Simulation summary

bilayer of MoSiGeN4 (N-Si-N-Mo-N-Ge-N from the bottom) in AbBcBbA AcCbCcA stacking, site letters run upward through the stack, cations lowercase and anions uppercase | DFT-LDA (remark: not checked against measurements) | relative stacking energy, referenced to AbBcBbA BaAcAaB 68.61 meV per unit cell | interlayer spacing d (between the facing atomic planes) 3.563 Å | electrostatic potential jump from the vacuum below to the vacuum above -1030.6 mV